DFT results

In3Ga5Se4S4 (Pm) | rVV10 | bulk modulus 30 GPa
CuMnTe2 (P-4m2) | MACE-MPA-0 (machine-learned potential) | bulk modulus 46 GPa
SrMgCu2Ga2 (P-3m1) | GGA-PBEsol | bulk modulus 63 GPa
Ti2TaGe6 (C222) | GGA-PBEsol | bulk modulus 142 GPa
Au3Cu2 (C2/m) | GGA-PBEsol | bulk modulus 171 GPa
Fe2AgAl3 (P4/mmm) | GGA-PBEsol | bulk modulus 150 GPa
W2Co3Cu3 (R32) | SevenNet-0 (machine-learned potential) | bulk modulus 192 GPa
Co5NiGa6 (Cmmm) | GGA-PBEsol | bulk modulus 193 GPa